Simulation summary

rhombohedral Pt3 Rh1 in R-3m, (10-10)-oriented surface, film 7.9 angstroms in thickness | DFT-HSE06 | E_vac − EF 5.47 eV
HfPtSi in P21/m, (010) surface, 3.9 Å film | DFT-PBEsol | DOS within ~0.2 eV of EF 0.554 states/eV per atom
rhombohedral Dy1 Se2 Tl1 in R-3m, (11-20)-oriented surface, film 4.1 angstroms in thickness | DFT-PBEsol | γ_surf 0.51 J m-2
orthorhombic ordered ZrS0.5Se1.5 in Pmn2_1, 2D sheet, thickness of 4 layers | r2SCAN+D3(BJ) | cleavage energy Ecl 0.35 J m-2